Simulation summary

rhombohedral NbTiC2(10-10) surface [R-3m, No. 166], 3.6-Å-thick slab by GGA-PBEsol (remark: doubtful: it includes the strain energy of another functional's geometry) -> surface energy 3.22 J/m2
cubic TiH2(110) surface, 4.7-Å-thick slab by r²SCAN -> surface energy 1.67 J/m2
orthorhombic ZnCdCa(010) surface [Ima2, No. 46], 4.0-Å-thick slab by PET-OMAD-S (machine-learned potential) -> surface energy 0.77 J/m2
hexagonal Pd2Si(10-10) surface [P-62m, No. 189], 5.6-Å-thick slab by GGA-PBEsol -> surface energy 1.75 J/m2
AlN(10-10) surface, 8.1-Å-thick slab by GGA-PBEsol -> surface energy 2.31 J/m2
monoclinic Sn2MgO3(010) surface [P2_1/m, No. 11], 8.0-Å-thick slab by GGA-PBE -> surface energy 0.57 J/m2
trigonal AlGaB2N4(11-20) surface [P3m1, No. 156], 7.2-Å-thick slab by GGA-PBEsol -> surface energy 0.93 J/m2
hexagonal PbHCl(11-20) surface [P6_3/mmc, No. 194], 3.9-Å-thick slab by r²SCAN (remark: doubtful: it includes the strain energy of another functional's geometry) -> surface energy 0.12 J/m2
GaAs(110) surface, 10.2-Å-thick slab by PBE+D3(BJ) (remark: doubtful: it includes the strain energy of another functional's geometry) -> surface energy 0.81 J/m2; vs observed: surface energy 0.87 J/m² ((110) face, fracture energy, fracture experiments)
tetragonal Pb2SSe(110) surface [P4/mmm, No. 123], 6.0-Å-thick slab by TPSS (remark: doubtful: it includes the strain energy of another functional's geometry) -> surface energy 0.12 J/m2
orthorhombic MgSiO3(001) surface [Pnma, No. 62], 9.7-Å-thick slab by rigid-ion Morse (force field) -> surface energy 1.93 J/m2
rhombohedral In2PAs(11-20) surface [R3m, No. 160], 10.6-Å-thick slab by GGA-PBEsol -> surface energy 0.60 J/m2
orthorhombic BPC2(110) surface [P222_1, No. 17], 14.3-Å-thick slab by RPBE (remark: doubtful: it includes the strain energy of another functional's geometry) -> surface energy 1.61 J/m2
monoclinic LiYO2 [P21/c], (010) surface, 12.2 Å film by GGA-PBEsol -> surface energy 1.39 J/m2
monoclinic AlInO3(100) surface [C2/m, No. 12], 12.8-Å-thick slab by PBE+D3(BJ) -> surface energy 0.68 J/m2
L12 Cu3Pt(111) surface, 6.5-Å-thick slab by PET-MAD-S 1.6 (machine-learned potential) -> surface energy 1.71 J/m2
hexagonal SmTe(10-10) surface [P6_3/mmc, No. 194], 3.8-Å-thick slab by MACE-MPA-0 (machine-learned potential) -> surface energy 0.55 J/m2
TiO2(B) [C2/m], (001) surface, 12.5 Å film by SevenNet-0 (machine-learned potential) -> surface energy 0.36 J/m2; vs observed: TiO2 (rutile, P42/mnm): mean surface energy 2.2 J/m² (anhydrous surface)
tetragonal Fe2SrAs2(101) surface [I4/mmm, No. 139], 7.5-Å-thick slab by GGA-PBEsol (remark: doubtful: it includes the strain energy of another functional's geometry) -> surface energy 1.28 J/m2
trigonal Mg4S2SeTe(11-20) surface [P3m1, No. 156], 6.3-Å-thick slab by GGA-PBEsol -> surface energy 0.46 J/m2
rhombohedral CdSnTe2(11-20) surface [R-3m, No. 166], 8.7-Å-thick slab by MACE-MPA-0 (machine-learned potential) -> surface energy 0.13 J/m2
Pd2GeSi [Pmn21], (100) surface, 3.5 Å film by GGA-PBE (remark: doubtful: it includes the strain energy of another functional's geometry) -> surface energy 1.09 J/m2
BeTe [F-43m], (110) surface, 5.9 Å film by GGA-PBE (remark: doubtful: it includes the strain energy of another functional's geometry) -> surface energy 0.43 J/m2
NbMo [Pm-3m], (110) surface, 6.8 Å film by GGA-PBE -> surface energy 2.68 J/m2
rhombohedral CsSbF6(11-20) surface [R-3, No. 148], 4.1-Å-thick slab by GGA-PBE -> surface energy 0.07 J/m2
Sr2N [R-3m], (11-20) surface, 7.6 Å film by GGA-PBEsol -> surface energy 0.58 J/m2
tetragonal Mn2Sb(100) surface [P4/nmm, No. 129], 3.9-Å-thick slab by LDA (remark: not the ground state; doubtful: it includes the strain energy of another functional's geometry) -> surface energy 1.64 J/m2
Sb4Se3Te3 [C2/m], (010) surface, 4.1 Å film by PBEsol+D3(BJ) (remark: doubtful: it includes the strain energy of another functional's geometry) -> surface energy 0.51 J/m2
monoclinic Cu2Pd5(100) surface [C2/m, No. 12], 5.5-Å-thick slab by MEAM (force field) -> surface energy 1.34 J/m2
SnP [I4mm], (110) surface, 13.5 Å film by PBEsol+D3 (remark: doubtful: it includes the strain energy of another functional's geometry) -> surface energy 0.84 J/m2
monoclinic NbLuO4(001) surface [P2/c, No. 13], 5.2-Å-thick slab by GGA-PBEsol -> surface energy 0.96 J/m2
LiAg [P63/mmc], (10-10) surface, 12.7 Å film by GGA-PBE -> surface energy 0.65 J/m2